Within r2SCAN+rVV10, the reaction Si-O + NH3 → Si-NH2 + H-O of one molecule with one Si-O bond in bond-switching model of amorphous SiO2 at normal density (scission of a representative 1.61 Å bond, with 4 O around the attacked silicon and 2 Si subtending 132° at the leaving oxygen) (remark: the glass is a bond-switching model) is found to have a calculated E_g (Γ point, unreacted cell without the molecule) of 6.28 eV and a calculated HOMO–LUMO gap of the reactant-complex cell at Γ of 4.67 eV.
The reaction Si-N + NH3 → Si-NH2 + H-N of one molecule with one Si-N bond in amorphous-phase Hf2Si2O5N2 (one representative scissile bond of 1.72 Å making angles of 109° and 128° at N, first shells: 2 O and 2 N around the attacked Si, 3 Si around the leaving N) was studied in PBE0-D3(BJ) on r2SCAN+rVV10 geometries (remark: a learned potential made the glass; the attacked bond doesn't fully break), where its calculated Γ-point band gap of the cell at the transition state equals 5.09 eV and its calculated band gap E_g of the simulation cell (Γ point, product) equals 5.07 eV.